Simulation summary

ωB97M-V//ωB97X-D3(BJ) predicts that the gas-phase dissociation SnF2I → SnF2 + I (remark: not checked against measurements) has a bond dissociation energy (BDE) at 0 K of 0.44 eV.
r2SCAN ΔSCF on r2SCAN+rVV10 geometries predicts that a C atom (in C5H5; bonded to H and 2 C, and to 2 Ru of the surface) of the adsorbed product of the step RuCp2 → Ru(C5H5)* + C5H5* on bare Ru(0001) (coverage 0.99 per nm²) (remark: not checked against measurements; the product may have lower forms) has a ΔBE(C 1s) vs. C bonded to H, 2 C and Ru in RuCp2(g) after adding Φ of the adsorbate-free surface of -0.54 eV, an initial-state part of the C 1s shift (relative to C bonded to H, 2 C and Ru in gaseous RuCp2, after adding the adsorbate-free surface's work function) of 2.06 eV and a final-state (screening) part of the C 1s shift (relative to C bonded to H, 2 C and Ru in gaseous RuCp2, after adding the adsorbate-free surface's work function) of -2.60 eV.
DFT (r2SCAN) predicts that Cl at the Σ13 symmetric tilt grain boundary of fcc Cu with boundary plane (431) and tilt axis [-111] (solute concentration at the boundary of 1 atom/0.98 nm²) (remark: this method missed its lab check) has a min E_seg vs. substitutional solute in bulk Cu (E_seg < 0: segregation favored) of -1.25 eV.
DD-r2SCAN gives substitutional cobalt on the hafnium site in monoclinic HfO2 (total magnetic moment 4 μB for q = -1 and 3 μB for q = -2) (remark: the host also self-traps holes; such barriers missed their lab check, and real ones can be far lower) a Marcus barrier for hole capture in charge state -2 of 0.57 eV.
RPBE//rev-vdW-DF2 gives bond cleavage in Mo(NH3)Br3* yielding Mo(NH2)Br3* and H* on the Mo/N-terminated (001) facet of β-phase Mo2N (remark: the barrier may be far too high, as the path may not begin at the reactant's lowest pose) a forward activation barrier from the adsorbed reactant of 0.86 eV.
hybrid DFT (HSE06) gives the oxygen vacancy adjacent to a hydrogen interstitial in ZnO (N↑ − N↓ equivalent to 1 μB at q = +2 and 0 μB at q = +1, higher-lying local minimum at q = +1) (remark: one charge is never the lowest (negative U); the pair isn't bound at some charges; such barriers missed their lab check, and real ones can be far lower) a ΔE_b for electron capture, q = +2 (classical, from potential energy curves along the configuration coordinate) of 0.12 eV, a Marcus barrier for electron capture in charge state +2 of 0.09 eV, a classical barrier to hole trapping by the defect in charge state +1, from configuration-coordinate curves of 0.01 eV and a Marcus barrier for hole capture in charge state +1 of 0.01 eV.
optB88-vdW//rev-vdW-DF2 gives chlorine-assisted abstraction Si2H6* + Cl* → SiH3SiH2* + HCl* on Rh(111) precovered with 6.0 Cl per nm² (surface cell area 1.01 nm²) (remark: the same calculation in rev-vdW-DF2 missed its lab check on clean surfaces' barriers; it may split as it lands; the path may rise further; only an estimate, as no saddle converged) a ΔE‡ from the separately adsorbed reactants of 0.28 eV.
B2GP-PLYP-D3(BJ)//ωB97X-D3(BJ) predicts that gaseous WBr (name: tungsten monobromide) (remark: not checked against measurements; includes a large, rough spin-orbit shift) has an IE_v of 7.87 eV, an adiabatic IE of 7.72 eV and an EA_v of 1.54 eV.
PBE0-D3(BJ) gives gaseous Y(dmp)3 (dmp: 3-dimethylaminopropyl) a smallest Y-C interatomic distance, central atom to ligand of 2.434 Å, a longest center-to-ligand Y-C distance of 2.451 Å, a smallest Y-N interatomic distance, central atom to ligand of 2.548 Å, a longest center-to-ligand Y-N distance of 2.708 Å, an IAO charge on the central Y of 1.24 e and a Q_Bader of the central Y of 2.06 e.
RPBE//rev-vdW-DF2 predicts that NH3 adlayer on the Ru/Si-terminated RuSi(110) surface (CsCl structure) (surface cell area 0.97 nm²) (remark: not checked against measurements) has a coverage-averaged adsorption energy at 8.2/nm², per adsorbate, negative when stable of 0.14 eV.
RPBE//r2SCAN+rVV10 predicts that the reaction Al* + F* + SiI4(g) → AlI* + SiFI3(g) at a top Al atom (originally bonded to 3 O and 3 F) on fluorinated alpha-Al2O3(0001), 15.3 F/nm² (1.37 nm² surface cell) (remark: not checked against measurements) has an energy change on ligand uptake of 1.61 eV.
PBEsol on r2SCAN+rVV10 geometries gives LaAlO3 perovskite (pseudomorphic (001) layer, equibiaxial strain -1%, crystal symmetry I4/mcm, pseudocubic axis convention a ≤ b) (remark: this method missed its lab check) an electronic dielectric constant along a of 4.77, an ε_∞ (E ∥ b) of 4.77 and an optical-frequency dielectric constant for E ∥ c of 4.89.
PBE0-D3(BJ) predicts that the gas-phase reaction Rh(iPr-amd)(cod) + NH3 → Rh(NH2)(cod) + HiPr-amd (cod: 1,5-cyclooctadiene, iPr-amd: N,N'-diisopropylacetamidinato) has a magnitude of the imaginary vibrational frequency at the first-order saddle point of 1115 cm⁻¹, a length of the N-H bond being cleaved at the first-order saddle point of 1.302 Å, a length of the Rh-N bond being cleaved at the first-order saddle point of 3.048 Å, a R_TS(N-H) for bond formation of 1.263 Å and a R_TS(Rh-N) for bond formation of 2.064 Å.
DFT (r2SCAN) predicts that an O atom (bonded to 2 In, 1 Ga and 1 Zn at 1.84 to 2.29 Å) in InGaZnO4 (amorphous) (undefected host, quenched structure no. 3) (remark: such values missed their lab check; a learned potential made the glass) has a NQCC C_Q for ¹⁷O of -1.59 MHz and an asymmetry parameter η of the electric field gradient tensor of 0.34.
a collision-limit estimate on CCSD(T)//PBE0-D3(BJ) gives the gas-phase reaction SiF(OMe)3 → SiF(OMe)2 + OMe (remark: not checked against measurements) an upper bound on log10(k∞/s⁻¹) at 200 °C of -38.3, an upper bound on log10(k∞/s⁻¹) at 300 °C of -28.1 and an upper bound on log10(k∞/s⁻¹) at 400 °C of -21.0.
PBE0-D3(BJ)//ωB97X-D3(BJ) predicts that the silyl-transfer reaction RhCl3 + SiH4 → Rh(SiH3)Cl2 + HCl in the gas phase (remark: not checked against measurements; DFT didn't confirm the whole path; a ground state's spin is unsure; part of the path wasn't followed, so the barrier may be higher) has a transition-state enthalpy at 298 K (relative to the separated reactants, triplet path) of -60.4 kJ/mol.
HSE06 on r2SCAN+rVV10 geometries gives Pca2₁ HfO2 with an uncompensated oxygen-vacancy concentration of 3.12% of the O sublattice ((001) film at 0% biaxial strain, Hf32O62 cell, uniform polarization reversal through the tetragonal structure) (remark: not checked against measurements) a polarisation switching barrier of 76.5 meV per formula unit.
ωB97X-D3(BJ) predicts that the gas-phase reaction WCl5 + Si(NH2)(OSiH3)3 → W(NH2)Cl4 + SiCl(OSiH3)3 (second reactant: a molecular model of an amino group on oxide; surface modeled: silicon oxynitride) has an entropy of the doublet transition state relative to the separated reactants at 298 K and 1 bar of -215.1 J/(mol K) and a zero-point energy of the doublet transition state relative to the separated reactants of 7.0 kJ mol⁻¹.
rev-vdW-DF2 on r2SCAN+rVV10 geometries gives an isolated H2 molecule on unsupported graphene with a V_6 pore (one hexagon removed) lined by 6 N atoms in place of C (remark: r2SCAN+rVV10 missed its lab check on the few such cases measured; one such state, which may not be the lowest) an energy relative to the free gas (dissociated and chemisorbed) of -1.74 eV.
transition-state theory with Eckart tunneling on r2SCAN-D4//ωB97X-D3(BJ) gives the gas-phase reaction WCl5 + Si(OH)2(OSiH3)2 → W(OSi(OH)(OSiH3)2)Cl4 + HCl (second reactant: a molecular model of a geminal silanol; surface modeled: silica) (remark: not checked against measurements; overstated, as the saddle lies below the reactants; strong spin-orbit coupling is left out) a log10 of the bimolecular rate constant in cm³/(molecule·s) at 100 °C (high-pressure limit) of -13.8, a log10 of the bimolecular rate constant in cm³/(molecule·s) at 200 °C (high-pressure limit) of -14.3, a log10 of the bimolecular rate constant in cm³/(molecule·s) at 300 °C (high-pressure limit) of -14.7 and a log10 of the bimolecular rate constant in cm³/(molecule·s) at 400 °C (high-pressure limit) of -14.9.
RPBE//rev-vdW-DF2 gives the reaction Mo(CH2CHCH2)(CO)2* → Mo(CH2CHCH2)(CO)* + CO* on Mo(321) (remark: the saddle has no imaginary mode on a rigid slab) a forward activation barrier from the adsorbed reactant of 0.60 eV.
binary-encounter-Bethe (BEB) theory on Hartree-Fock orbitals with an ωB97M-V threshold predicts that gaseous AsI (name: arsenic monoiodide) (remark: not checked against measurements) has a total ionisation cross section σ_ion for 70 eV electrons of 9.38 Å², a total ionisation cross section σ_ion for 100 eV electrons of 8.46 Å², a total ionisation cross section σ_ion for 200 eV electrons of 6.03 Å², a total ionisation cross section σ_ion for 500 eV electrons of 3.26 Å² and a total ionisation cross section σ_ion for 1000 eV electrons of 1.91 Å².
r2SCAN+rVV10 gives the polar Pca2₁ phase of ZrO2 with 18.8 cat.% Al and compensating vacancies on 4.69% of O sites (no applied stress, one quasirandom Zr26Al6O61 supercell, single-domain homogeneous reversal by way of the T phase (P4_2/nmc)) (remark: not checked against measurements; the polar phase is strongly distorted; the tetragonal structure is distorted; the reversed state isn't stable) a barrier height to the tetragonal (t) phase of 7.3 meV per formula unit.
PBEsol on rescaled r2SCAN geometries predicts that boron hopping between interstitial positions in TiC (No. 225) (remark: not checked against measurements) has a migration barrier for 3D diffusion without ZPE correction of 1.56 eV and an energy barrier to diffusion in 3D with zero-point vibrational energy from r2SCAN of 1.56 eV.